- dried a-SiO2 with strained, exposed Si atoms and 1.4 free OH groups per nm², surface Si atom (bonded to 3 O, and to Cl of the adsorbate; 1.5 Å below the adsorbate-free surface's top heavy atom) beside reacted BCl3 (split into BCl2 (on O) and Cl (on Si)), coverage = 0.69/nm2: r²SCAN+rVV10 (remark: one small patch, and a learned potential made the glass; the surface is metastable, as it has a lower form; other products may be lower) shortest bond length Si-O 1.61 Å, longest bond length Si-O 1.63 Å, bond length Si-Cl (to the adsorbate) 2.03 Å